Simulation summary

When Zn at the Ga position neighboring the As vacancy in zincblende gallium arsenide (total magnetization (μB): 0 for q = +2, 1 for q = +1) is calculated with HISS (remark: one charge is never the lowest (negative U); such values missed their lab check), the photon energy of vertical emission on electron capture at charge +2, if radiative is 0.64 eV, the vertical defect-to-conduction-band transition energy, initial charge +1 is 1.63 eV, the vertical transition energy for radiative hole capture, initial charge state +1 is 0.09 eV and the vertical photoionization energy for hole emission from charge state +2 is 1.08 eV.
We ran rev-vdW-DF2 with HSE06 band edges on Be on Bi's site in rhombohedral Bi2Se3 (R-3m) (with the pure elements as reservoirs) (remark: not checked against measurements) and found that its ΔHf (EF = E_VBM + Eg/2) is 0.31 eV and its q minimizing the formation energy E_f(q) at EF = Eg/2 above the VBM is -1 e.
We ran r²SCAN on HSE06 geometries on C at the N position neighboring Ga at the Al position in wurtzite aluminum nitride (P63mc) (charge 0, spin 1/2, about C1 symmetry, nucleus: Al with 3 N at 1.87 to 1.89 Å and 1 C at 2.04 Å, 2.04 Å from the atom with the most spin) and found that its ²⁷Al quadrupolar coupling constant is 9.59 MHz and its net unpaired spin inside the atomic Voronoi polyhedron is 0.083 electrons.
When a C atom (bonded to H, 2 C and Zr; one of 5 alike) of intact adsorbed ZrCp(NMe2)3 on amorphous HfO2 surface with OH at an areal density of 6.7 nm⁻² (coverage 0.84 × 10¹⁴ cm⁻²) is calculated with r²SCAN ΔSCF on r²SCAN+rVV10 geometries (remark: not checked against measurements; one small patch, and a learned potential made the glass; a bond of the surface opens), the initial-state part of the C 1s shift (relative to C bonded to H, 2 C and Zr in gaseous ZrCp(NMe2)3) is 0.26 eV.
We ran HSE06 hybrid DFT on Y at the Al position neighboring Y at the Al position in corundum (alumina) (energetically preferred configuration in each charge state) (remark: not checked against measurements) and found that its relaxation volume at charge -1, Fermi level at the top of the valence band is 28.9 Å3 and its relaxation volume of the defect with charge -1, electron chemical potential at the CBM is 20.7 Å3.
We ran r2SCAN meta-GGA on a Ga atom (bonded to 4 O; 3.62 Å from the defect) at an O vacancy (charge +2; the missing O was bonded to 3 In and 1 Ga; nearest metals In at 2.0 Å, In at 2.2 Å, Ga at 2.4 Å, In at 2.8 Å and Zn at 3.6 Å) in amorphous InGaZnO4 of low density (4.75 g/cm³) (remark: not checked against measurements; a learned potential made the glass; includes a lasting rearrangement of the glass; without the cell's charged background, about 0.2 eV higher per unit of positive charge; with the core hole its sign may differ) and found that its initial-state chemical shift of the Ga 1s binding energy from its mean in the defect-free film is -0.32 eV and its Ga 1s BE shift (initial state only, same atom, defective minus pristine) is 0.38 eV.
We ran HISS + one-dimensional multiphonon theory with HSE06 coupling on Re at the W position in 2H-tungsten diselenide (total magnetization (μB): 0 for q = +1, 1 for q = 0) (remark: the carrier changes its orbital on the way; other routes probably dominate; such values missed their lab check badly, and real capture can be far faster) and found that its direct multiphonon hole capture cross-section at 300 K, charge state 0 is 9.9e-21 cm².
We ran rev-vdW-DF2 on the fragmentation of adsorbed SiH2I2 into adsorbed SiHI2 and one hydrogen adatom on the Si-terminated (111) face of C54 TiSi2 precovered with fluorine at an areal density of 15.4 atoms/nm² (periodic surface cell of 1.36 square nanometres) (remark: the layer has a lower arrangement that the search missed; the surface itself rearranges; counts from the reactant's rearranged layer; the top may be too high, as its layer is in a higher form than the reactant's; may include a further rebuilding of the surface) and found that its Si–H distance in the transition state, breaking bond is 2.87 Å, its transition-state imaginary-mode wavenumber with immobile slab atoms, sign dropped is 479 cm⁻¹, its total net Bader charge of the adsorbed species in the TS geometry is -0.14 e and its ZPE correction to Ea,fwd is -0.09 eV.
We ran r²SCAN with semicore states on an O atom (bonded to 2 In and 1 Ga at 2.00 to 2.09 Å) in amorphous In-Ga-Zn-O (In:Ga:Zn = 2:3:1) (quenched structure 8, no defects) (remark: such values missed their lab check; a learned potential made the glass) and found that its ¹⁷O quadrupole coupling constant (C_Q) is 3.44 MHz.
We ran r2SCAN meta-GGA on an O atom (bonded to 3 In and 1 Zn; 2.63 Å from the defect) at an O vacancy holding two H (charge 0; as two H on metals; the missing O was bonded to 3 In and 1 Ga; nearest metals Ga at 1.8 Å, In at 2.3 Å, In at 2.4 Å, In at 2.5 Å and In at 3.6 Å) in amorphous In-Ga-Zn-O (In:Ga:Zn = 10:1:1) (remark: not checked against measurements; a learned potential made the glass; includes a lasting rearrangement of the glass; with the core hole its sign may differ) and found that its initial-state chemical shift of the O 1s binding energy from its mean in the defect-free film is 0.71 eV and its O 1s BE shift (initial state only, same atom, defective minus pristine) is -0.07 eV.
We ran LAK on r²SCAN geometries on a Ga atom (bonded to 4 O; 3.70 Å from the defect) at interstitial H (charge -1; as H on metal; nearest metals Zn at 1.7 Å, In at 1.8 Å, In at 2.6 Å, In at 3.3 Å and Ga at 3.7 Å) in amorphous In-Ga-Zn-O (In:Ga:Zn = 3:2:1) (remark: such values missed their lab check; a learned potential made the glass; usually not the lowest form at this charge) and found that its NQCC C_Q for Ga-71 is 21.8 MHz.
We ran r2SCAN meta-GGA on O at an interstitial site in a-In2O3 (averaged across sites) (remark: a learned potential made the glass; not checked against measurements; it may sooner change its charge at most sites; a lower hop is often missed) and found that its lowest single-hop barrier (charge -2, the spare oxide ion moves on) is 0.86 eV and its lowest single-hop barrier (charge 0, the O-O bond passes to another pair of O) is 0.96 eV.